Computed values

formula  system  functional  remark  bond dissociation energy at 0 K [eV]
gas-phase dissociation SbCl2(NEtMe) → SbCl(NEtMe) + Cl  -  CCSD(T)//ωB97X-D3(BJ)  not checked against measurements  3.51
gas-phase dissociation SiCl2(NEt2) → SiCl(NEt2) + Cl  -  CCSD(T)//ωB97X-D3(BJ)  not checked against measurements  2.62
Cr(CO)₄(NH₃) → Cr(CO)₄ + NH₃ (gas phase)  -  r2SCAN-D4//ωB97X-D3(BJ)  not checked against measurements  1.43
gas-phase dissociation LaEt2(NH2) → LaEt2 + NH2  -  CCSD(T)//ωB97X-D3(BJ)  not checked against measurements  4.06
Fe(CO)₄(PF₃) → Fe(CO)₃(PF₃) + CO (gas phase)  -  PBE0-D3(BJ)//ωB97X-D3(BJ)  not checked against measurements; the double hybrid and the other functionals disagree; a ground state's spin is unsure  1.61
the gas-phase dissociation YCl3(NMe3) → YCl2(NMe3) + Cl  -  PBE0-D3(BJ)//ωB97X-D3(BJ)  not checked against measurements  5.67
gas-phase dissociation Cu(acac)(py) → Cu(py) + acac  acac: acetylacetonato, py: pyridine  B2GP-PLYP-D3(BJ)//ωB97X-D3(BJ)  not checked against measurements  4.33
isolated-molecule dissociation Mg(OH)(acac) → Mg(OH) + acac  acac: acetylacetonato  ωB97M-V//ωB97X-D3(BJ)  not checked against measurements  5.20